Computed values

Crystal & Theory & Remark & Result \\
\hline
amorphous Si44N34H14O8 at 2.745 g/cm³ & r2SCAN with HSE06's shift & a learned potential made the glass; this method failed a lab check: refractive index & refractive index at 633 nm 2.470 \\
B$_{25.4}$Mg$_{22.5}$O$_{35.5}$N$_{16.7}$ glass & r2SCAN with HSE06's shift & a learned potential made the glass & computed Tauc-plot optical bandgap 5.29 eV; refractive index at 633 nm 1.701 \\
germanium-silicon-tellurium-selenium glass (9 at.% Ge, 26 at.% Si, 37 at.% Te and 28 at.% Se) & r2SCAN with HSE06's shift & a learned potential made the glass; this method failed a lab check: Tauc gap, between like materials & computed Tauc-plot optical bandgap 1.26 eV \\
amorphous Si62Ca32Y6 oxynitride with 47% N & r2SCAN+rVV10 & a learned potential made the glass & density ρ 3.027 g/cm³; Young's modulus 118 GPa; mean cation coordination number 4.79; mean bond distance 2.057 Å; formation energy per atom -2.28 eV/atom \\